Simulation summary

* Y5Rh2Au (No. 69), neutral gold on the yttrium site (Au_Y) (4-fold site), pure-element reservoirs, 32-atom supercell: r²SCAN+SOC (remark: doubtful: it includes the strain energy of another functional's geometry) formation energy -0.9 eV
* Cd5ZnS2Se4 (No. 8), neutral native zinc interstitial (Zn_i), pure-element reservoirs, 36-atom supercell: hybrid DFT (HSE06) (remark: doubtful: it includes the strain energy of another functional's geometry) formation energy 2.3 eV
* La2Ni3P4 (No. 115), neutral phosphorus-site vacancy (V_P) (3-fold site), pure-element reservoirs, 36-atom supercell: DFT (PBEsol) formation energy 2.3 eV
* In7P2As2Sb3 (No. 119), neutral antimony-site vacancy (V_Sb) (site 2 of 2), pure-element reservoirs, 28-atom supercell: rVV10 (remark: doubtful: it includes the strain energy of another functional's geometry) formation energy 1.5 eV
* W2N (P63/mmc), neutral Xe interstitial, 24-atom cell, W-rich: hybrid DFT (HSE06) (remark: doubtful: it includes the strain energy of another functional's geometry) formation energy 17.7 eV
* Hf2TiMo3N6 (No. 1), neutral titanium on the molybdenum site (Ti_Mo) (site 2 of 3), pure-element reservoirs, 36-atom supercell: DFT (PBEsol) formation energy -2.0 eV
* FrTl2F7 (No. 65), neutral fluorine-site vacancy (V_F) (2-fold site), pure-element reservoirs, 30-atom supercell: PET-MAD-S 1.6+D3(BJ) (machine-learned potential) formation energy 3.3 eV
* Hf3Zr3PdSb2 (No. 157), neutral hafnium-site vacancy (V_Hf), pure-element reservoirs, 27-atom supercell: hybrid DFT (HSE06) (remark: doubtful: it includes the strain energy of another functional's geometry) formation energy 2.7 eV